TlMgIO6 [P312] by r2SCAN shifted to the HSE06 gap → refractive index extrapolated to infinite wavelength 2.08, high-frequency relative permittivity 4.32, refractive index at 589 nm 2.20, long-wavelength birefringence 0.009, birefringence at a wavelength of 589 nm 0.081, direct-transition absorption onset at α = 1 × 10⁴ cm⁻¹ 2.30 eV